Relaxed structures from a DFT study of an As vacancy near the interface of Al2O3 on cation-terminated In0.5Ga0.5As(001)

They can include metastable forms and reference structures, such as a clean host or a free molecule. Learned potentials proposed many of the starting structures, and made any amorphous part.

A periodic cell (Al116As95Ga56H4In56O196, charge +3), relaxed in HSE06:
523
Lattice="11.849 11.7451 0 -11.849 11.7451 0 0.4268 0.5867 31.418" pbc="T T T"
In -5.332 5.633 0.019
In -5.329 17.38 0.022
Ga -2.76 3.133 0.089
O -3.981 10.58 0.132
O 7.87 10.579 0.124
In -11.359 11.849 0.058
In 0.497 11.85 0.067
Ga -2.757 14.881 0.088
Ga 2.664 3.312 0.229
Ga 2.669 15.058 0.23
In -0.42 6.606 0.276
In -0.421 18.355 0.268
In -5.704 11.795 0.464
In 6.146 11.793 0.458
Ga -8.925 9.164 0.835
Ga 2.929 9.162 0.841
Ga -2.877 9.266 0.84
Ga 8.973 9.265 0.831
As 4.402 4.739 1.516
As 4.402 16.488 1.519
As -1.583 4.711 1.659
As -4.19 13.544 1.66
As 7.656 13.542 1.659
As -1.579 16.459 1.656
As -4.305 7.45 1.753
As 1.56 7.463 1.824
As -10.149 13.403 1.819
As 1.702 13.408 1.824
As -4.302 19.195 1.751
As 1.559 19.21 1.819
As -1.292 10.77 1.874
As 10.558 10.768 1.868
As -7.412 10.62 2.007
As 4.441 10.622 2.01
In 0.063 3.21 3.094
In -5.907 15.007 3.063
In 0.063 14.961 3.098
In 5.941 15.007 3.064
Ga -2.944 6.067 3.249
Ga 3.123 6.079 3.184
Ga -2.812 12.103 3.221
Ga 9.038 12.099 3.216
Ga -2.941 17.812 3.248
Ga 3.121 17.83 3.185
In -5.835 8.955 3.268
In 6.017 8.954 3.266
In 0.097 9.112 3.296
In 0.097 20.856 3.294
Ga -8.826 12.087 3.393
Ga 3.026 12.09 3.394
As 1.705 4.618 4.619
As -4.2 10.525 4.621
As 7.654 10.522 4.617
As 1.701 16.373 4.621
As -1.516 1.835 4.702
As -4.311 4.614 4.69
As -7.492 7.596 4.732
As -1.528 7.576 4.674
As 4.36 7.591 4.727
As -7.365 13.543 4.713
As 4.483 13.547 4.715
As -1.518 13.585 4.706
As -4.308 16.357 4.688
As -1.526 19.321 4.673
As -10.149 10.532 4.786
As 1.699 10.535 4.785
In 0.057 0.301 6.133
Ga 3.056 3.212 6.148
In -5.852 6.13 6.147
In 0.121 6.117 6.085
In 6.002 6.129 6.142
Ga -2.872 9.071 6.129
Ga 8.979 9.068 6.127
In -5.793 11.985 6.11
In 6.062 11.983 6.101
In 0.059 12.054 6.135
Ga 3.052 14.965 6.145
In 0.118 17.867 6.096
Ga -2.907 3.215 6.175
Ga -8.804 9.076 6.228
Ga 3.053 9.077 6.216
Ga -2.905 14.965 6.183
As 1.689 1.735 7.617
As -1.497 4.685 7.6
As 4.414 4.671 7.63
As -4.25 7.615 7.611
As 1.672 7.582 7.628
As 7.601 7.61 7.609
As 10.332 10.548 7.605
As -7.401 10.56 7.636
As -1.52 10.553 7.605
As 4.453 10.558 7.622
As -4.24 13.452 7.642
As 1.68 13.497 7.613
As 7.612 13.451 7.636
As -1.5 16.435 7.611
As 4.403 16.423 7.629
As 1.666 19.331 7.644
Ga -2.864 6.147 9.049
In 0.066 9.072 9.048
Ga 3.067 12.035 9.047
In 0.069 3.187 9.058
Ga 3.063 6.14 9.07
In -5.838 9.069 9.096
In 6.019 9.074 9.084
Ga -8.794 12.017 9.077
Ga -2.864 11.997 9.101
Ga 8.978 11.986 9.092
In -5.837 14.943 9.074
In 5.998 14.932 9.059
In 0.076 14.953 9.081
Ga -2.859 17.904 9.063
Ga 3.043 17.87 9.09
In 0.054 20.814 9.069
As -4.241 4.68 10.513
As 1.667 4.683 10.527
As -10.179 10.534 10.535
As 1.666 10.565 10.488
As -4.219 16.417 10.538
As -1.5 7.59 10.556
As 4.436 7.572 10.566
As -4.23 10.518 10.577
As 7.608 10.527 10.573
As -7.426 13.484 10.57
As -1.501 13.473 10.577
As 4.407 13.491 10.556
As 10.362 13.456 10.574
As 1.658 16.435 10.561
As -1.509 19.341 10.577
As 4.426 19.316 10.561
Ga 3.031 3.24 11.949
Ga 3.037 9.101 11.897
In 0.109 6.134 12.012
In 6.089 6.147 12.035
Ga -2.875 9.024 12.017
Ga 8.955 9.039 12.022
In -5.783 12.045 12.014
In 0.129 12.017 12.019
In 6.036 12.045 11.997
In 11.948 11.968 12.046
Ga 8.951 14.947 11.954
Ga -2.85 14.98 12.019
Ga 3.028 14.97 11.989
In 6.038 17.858 12.033
Ga 3.002 20.761 11.959
In 0.093 17.893 12.063
As -7.431 10.483 13.331
As -1.485 10.488 13.443
As 4.396 10.512 13.365
As 4.449 4.612 13.5
As -1.511 4.665 13.494
As 1.64 7.699 13.483
As 10.311 10.491 13.499
As -10.103 13.526 13.506
As -4.224 13.555 13.505
As 1.66 13.555 13.489
As 7.605 13.557 13.482
As -1.479 16.403 13.545
As 4.407 16.408 13.479
As -4.18 7.533 13.552
As -4.203 19.328 13.591
As 1.66 19.387 13.555
Ga 3.394 6.473 14.599
In -0.241 2.83 14.781
In -5.872 9.064 14.834
Ga -8.749 11.902 14.798
Ga 3.079 12.02 14.768
Ga -2.765 12.061 14.834
In 5.985 9.144 14.892
Ga 8.906 11.983 14.867
Ga 3.04 17.855 14.938
In 5.928 14.926 14.986
In -0.06 20.726 15.049
Ga -2.914 5.971 15.06
In -0.004 9.07 15.055
In -5.819 14.961 15.078
In 0.108 14.988 15.083
Ga -2.801 17.834 15.066
As -4.225 10.614 16.147
As 1.553 22.454 16.24
As 1.604 10.721 16.263
As 7.413 10.756 16.342
As -7.181 13.058 16.321
As 4.505 13.219 16.355
As 4.486 19.322 16.376
As 4.512 7.548 16.455
As 10.264 13.279 16.549
As -1.449 13.358 16.481
As 1.766 16.455 16.507
As -1.477 7.417 16.603
As -4.148 16.3 16.557
As 7.557 16.292 16.555
As -1.459 19.198 16.698
Ga 2.846 9.017 17.428
Ga 2.88 20.801 17.409
Ga 8.759 9.121 17.52
Ga -3.067 9.07 17.563
Ga 3.079 14.665 17.659
In -5.482 6.49 17.834
In -5.365 18.16 17.862
In 0.37 0.515 18.034
Ga -2.918 14.577 18.028
Ga 8.801 14.624 18.032
In -5.392 11.957 18.076
In 0.406 12.278 18.051
O 1.482 7.966 18.222
Ga -8.42 13.737 18.198
O 1.522 19.755 18.16
In 6.075 12.163 18.321
In 0.501 17.939 18.324
O -4.5 8.212 18.435
O 7.367 8.18 18.405
O 1.609 2.178 18.534
In 0.064 6.457 18.543
O 1.623 13.889 18.606
O -3.937 13.238 18.939
O 7.84 13.267 18.94
H -2.201 3.76 18.996
O -7.401 15.022 19.026
O 4.351 15.085 18.961
H -2.153 15.468 19.043
O -9.011 10.025 19.075
O 2.846 9.999 19.094
O -3.102 10.208 19.117
O 8.767 10.179 19.127
O 3.439 6.009 19.52
O 3.392 17.771 19.52
Al 1.376 9.04 19.624
O -6.081 10.462 19.623
O 4.335 12.457 19.605
O -7.844 12.581 19.614
Al 1.368 20.73 19.601
O 0.69 4.749 19.672
O 5.753 10.282 19.681
Al 4.615 4.81 19.822
Al 7.241 9.317 19.782
Al -4.636 9.367 19.8
O 0.733 16.387 19.779
Al 4.592 16.586 19.815
O -5.738 17.548 19.823
O 6.079 17.595 19.804
O -0.343 9.329 19.861
O 11.655 11.819 19.947
O -0.313 21.129 19.857
Al 1.167 3.067 20.014
O -0.172 11.763 19.965
Al -7.848 10.876 20.122
Al 1.175 14.724 20.097
Al -1.647 10.675 20.156
Al 10.211 10.675 20.153
Al 4.063 10.8 20.16
O -0.033 18.731 20.461
O -0.173 6.963 20.568
Al 4.395 13.996 20.606
Al -7.422 14.038 20.716
O -0.342 2.584 20.793
Al -3.813 13.221 20.779
Al 8.03 13.241 20.772
O -0.362 14.257 20.822
O -5.546 13.932 20.931
O 6.291 13.96 20.911
O 2.302 20.07 20.94
Al 3.13 6.812 20.987
O 2.249 8.299 20.96
Al 3.116 18.556 21.007
O 2.599 3.025 21.066
O -2.248 12.247 21.125
O 9.6 12.273 21.118
O 2.629 14.69 21.104
O 7.217 8.216 21.201
O -4.689 8.269 21.213
Al 0.459 5.515 21.279
Al 0.468 17.284 21.261
Al -0.813 20.109 21.345
Al -5.641 6.73 21.381
Al 6.227 6.715 21.386
Al -0.857 8.396 21.414
O -2.279 9.559 21.405
O -7.062 15.77 21.436
O 4.78 15.775 21.394
O -2.238 21.296 21.405
O -3.257 14.847 21.507
O 8.586 14.868 21.492
Al -0.399 12.617 21.668
Al 11.457 12.657 21.651
O -8.633 10.63 21.772
O 3.202 10.613 21.787
Al -1.54 3.31 21.943
O -4.467 11.914 21.937
O 7.378 11.94 21.926
Al -5.087 15.431 21.948
Al 6.72 15.448 21.929
O 2.12 5.677 21.965
O 4.573 6.936 21.987
Al -1.524 15.043 21.955
O 2.135 17.413 21.994
O 4.565 18.678 21.991
O -7.5 12.903 22.193
O 4.336 12.915 22.179
O -0.877 16.671 22.24
O -0.889 4.93 22.26
O -10.553 12.706 22.378
O 1.281 12.676 22.398
O -4.891 17.186 22.38
O 6.946 17.203 22.368
Al 3.066 4.128 22.461
O -1.957 7.435 22.515
Al -3.366 8.579 22.523
O 0.362 9.075 22.546
Al 2.18 9.248 22.479
Al 3.084 15.842 22.456
O -1.917 19.153 22.466
Al -3.322 20.309 22.5
O 0.382 20.803 22.523
Al 2.195 20.999 22.456
Al 6.015 12.831 22.631
Al -5.817 12.811 22.657
Al -2.834 11.5 22.832
Al 9.019 11.508 22.81
Al 2.895 12.093 22.839
Al -8.965 12.08 22.852
O -0.956 11.434 23.021
O 10.907 11.446 22.996
O -0.804 2.304 23.207
O -0.807 14.053 23.241
O -5.29 14.426 23.38
O 6.551 14.439 23.364
Al -1.569 6.067 23.53
Al -1.55 17.8 23.508
O 1.619 3.779 23.615
O 2.911 8.111 23.636
O 1.629 15.501 23.616
O 2.916 19.861 23.626
O 4.166 4.781 23.716
O -3.272 9.976 23.685
O 8.589 9.975 23.662
O 4.181 16.509 23.705
Al 1.087 2.08 23.793
Al 3.841 6.585 23.837
O -4.239 7.708 23.846
O 7.64 7.701 23.832
Al 0 10.252 23.844
Al 1.086 13.81 23.806
Al 3.831 18.316 23.827
Al -0.003 21.985 23.802
O 8.879 12.925 23.946
O -2.973 12.92 23.962
O 1.851 22.113 24.03
Al -4.585 6.01 24.068
O 1.839 10.35 24.062
Al -4.555 17.753 24.067
O -2.897 5.203 24.255
O -2.876 16.941 24.254
O -0.073 6.384 24.443
O -5.627 12.197 24.402
O 6.215 12.207 24.386
O 2.826 13.037 24.365
O -9.02 13.052 24.362
O -0.064 18.118 24.436
Al -4.475 13.518 24.631
Al 7.372 13.524 24.605
Al 1.202 5.137 24.749
O 5.327 6.833 24.737
Al 1.21 16.867 24.736
O 5.318 18.569 24.733
Al -1.509 13.441 24.924
Al 10.339 13.444 24.909
Al -3.646 8.95 25.116
Al 2.439 8.994 25.1
Al 8.21 8.956 25.095
Al 2.441 20.75 25.082
O 0.268 1.48 25.225
O -0.794 9.576 25.25
O 0.268 13.203 25.238
O 2.658 17.702 25.248
O -0.783 21.321 25.224
O 2.651 5.97 25.26
Al -6.785 16.4 25.252
Al 5.055 16.387 25.25
O -5.027 16.532 25.25
O 6.81 16.527 25.252
O -5.461 9.556 25.413
O 6.392 9.558 25.4
O -2.344 7.575 25.549
O -2.333 19.323 25.541
Al -3.295 4.156 25.717
Al -0.416 7.793 25.717
Al -3.283 15.901 25.723
Al -0.409 19.533 25.699
O -1.58 3.382 25.769
O -1.577 15.121 25.784
Al -6.419 8.168 25.906
Al 5.435 8.177 25.909
Al -5.737 11.229 25.891
Al 6.115 11.236 25.872
Al -8.129 13.223 25.898
Al 3.718 13.213 25.897
O -7.2 14.783 25.971
O 4.642 14.775 25.973
O -3.977 14.278 26.076
O 7.871 14.273 26.06
O 1.278 8.334 26.211
O 3.763 8.771 26.211
O 1.283 20.082 26.192
O 3.762 20.523 26.198
O 1.057 4.327 26.319
O -2.074 12.261 26.292
O 9.78 12.261 26.276
O 1.064 16.065 26.313
O 4.608 11.819 26.547
O -7.243 11.828 26.551
O -3.222 9.711 26.701
O 8.633 9.713 26.684
Al -1.535 10.523 26.715
Al 10.322 10.522 26.691
Al 0.761 1.073 26.837
O 4.555 5.373 26.901
Al 0.762 12.81 26.852
O 4.553 17.111 26.9
Al 2.645 5.125 27.029
Al 2.646 16.863 27.026
O -0.674 18.331 27.046
Al -2.437 18.413 27.049
O 0.276 22.943 27.049
Al -0.412 3.686 27.094
O -0.683 6.586 27.055
Al -2.447 6.664 27.057
O -5.239 7.472 27.079
O 6.609 7.479 27.083
O 0.27 11.193 27.069
O 2.418 13.242 27.13
O -9.434 13.25 27.126
Al -0.401 15.428 27.099
O -4.873 12.073 27.227
O 6.978 12.069 27.216
O -3.103 5.057 27.257
O -3.098 16.807 27.259
Al -3.359 13.044 27.393
Al 8.491 13.041 27.377
Al 2.633 8.111 27.596
Al 2.632 19.859 27.579
Al -6.973 15.429 27.74
Al 4.874 15.422 27.741
O -0.28 2.088 27.866
O -0.275 13.831 27.877
O 1.946 6.473 27.986
Al -4.184 8.843 28.04
Al 7.67 8.849 28.028
O 1.949 18.22 27.973
Al 5.629 6.345 28.126
Al 5.626 18.084 28.121
O 3.126 3.829 28.209
O -0.995 9.466 28.217
O 3.125 15.569 28.212
O -0.99 21.214 28.199
O 4.201 7.576 28.392
O -5.751 9.706 28.443
O 6.099 9.71 28.44
Al -6.41 12.145 28.369
Al 5.441 12.135 28.36
Al 0.292 17.967 28.444
O 4.201 19.322 28.376
Al 0.287 6.22 28.451
O -2.957 7.475 28.469
O -6.918 13.864 28.479
O 4.932 13.856 28.477
O -3.047 14.435 28.544
O 8.805 14.432 28.53
O -5.563 16.377 28.471
O 6.284 16.372 28.469
O -2.95 19.226 28.458
Al 0.396 10.425 28.62
Al 0.398 22.177 28.602
O -0.08 4.511 28.688
O 1.993 9.543 28.678
Al -3.822 15.985 28.725
Al 8.024 15.979 28.723
O -0.07 16.258 28.688
O 1.995 21.293 28.663
O -2.591 12.076 28.844
O 9.258 12.076 28.831
Al -8.75 13.72 28.761
Al 3.103 13.714 28.763
O -8.111 11.924 29.147
O 3.741 11.917 29.146
Al -1.246 13.153 29.242
Al 10.598 13.156 29.23
Al -6.632 8.568 29.417
Al 5.225 8.573 29.422
Al -1.823 20.235 29.447
Al -1.828 8.483 29.461
O -3.375 9.517 29.514
O 8.479 9.521 29.502
O -5.66 7.111 29.749
O -0.38 7.199 29.684
Al -8.796 10.487 29.745
O -0.064 11.778 29.726
O -0.374 18.949 29.675
O -0.063 23.526 29.71
O 6.198 7.116 29.752
Al 3.056 10.486 29.753
Al -3.764 11.167 29.786
Al 8.088 11.169 29.777
O -5.316 12.04 29.842
O 6.535 12.041 29.836
O 1.734 2.145 29.917
O 1.739 13.886 29.921
Al 0.645 3.544 30.022
Al 0.652 15.288 30.022
O -3.533 4.752 30.445
O -3.53 16.503 30.447
O -0.953 2.687 30.562
O -7.653 9.384 30.566
O 4.204 9.386 30.573
O -0.948 14.435 30.566
H -7.704 15.007 30.682
H 4.152 15.004 30.686
O 1.492 4.649 31.077
O 1.499 16.394 31.076
O -1.391 8.793 31.19
O -9.689 10.78 31.229
O 2.164 10.779 31.237
O -1.389 20.541 31.179
